With rev-vdW-DF2, we obtain for an ordered monolayer of the carboxylic acid C12H25NO2 (R-COOH → RCOO* + H*, R = 11-aminoundecyl, H* on a surface anion) on pristine AlN(10-10) (3.24 molecules per nm², 1 per cell) (remark: this kind of calculation missed its lab check; such changes were mostly too negative) a Φ_coated − Φ_uncoated (step in E_vac at zero band bending) of -2.24 eV.

Calculations on an ordered monolayer of the phosphonic acid C12H27O3P (R-PO(OH)2 → RPO3H* + H*, R = dodecyl, H* on a surface anion) on rutile SnO2, clean (110) surface (3.11 molecules per nm², 2 per cell) with r2SCAN+rVV10 on rev-vdW-DF2 geometries (remark: this kind of calculation missed its lab check; sensitive to the slab's thickness; such changes were mostly too negative; a proton has passed between the heads, so the equation gives their average form) yield a Φ_coated − Φ_uncoated (step in E_vac at zero band bending) of -1.39 eV.

With r2SCAN+rVV10 on rev-vdW-DF2 geometries, we obtain for an ordered monolayer of the thiol C4H10S (R-SH → RS* + ½ H2, R = butyl) on clean aluminum (111) surface (3.63 molecules per nm², 1 per cell) (remark: this kind of calculation missed its lab check; such changes were mostly too negative; a thicker slab binds a little more weakly) a ΔΦ of -0.92 eV.